Crystal	Space group	System	Method	Remark	O 1s initial-state CLS (binding-energy scale, perfect-crystal reference) of one atom at a distance of 2.1 Å from the defect centre [eV]	O 1s initial-state CLS (binding-energy scale, perfect-crystal reference) of one atom at a distance of 2.2 Å from the defect centre [eV]	O 1s initial-state CLS (binding-energy scale, perfect-crystal reference) of one atom at a distance of 2.3 Å from the defect centre [eV]	O 1s initial-state CLS (binding-energy scale, perfect-crystal reference) of one atom at a distance of 2.4 Å from the defect centre [eV]	O 1s core-electron binding energy shift ΔCEBE referenced to defect-free bulk (initial-state model, mean of 2 atoms at a distance of 3.0 Å from the defect centre) [eV]	O 1s core-electron binding energy shift ΔCEBE referenced to defect-free bulk (initial-state model, mean of 2 atoms at a distance of 3.1 Å from the defect centre) [eV]
monoclinic zirconium(IV) oxide	P21/c	defect pair of a Hf-on-Zr substitution and a F-on-O substitution, +1 charge state, on the oxygen site with 3 zirconium neighbors between 2.05 and 2.16 Å	DFT (r2SCAN)	such values missed their lab check	0.20	0.18	0.19	0.17	0.28	0.19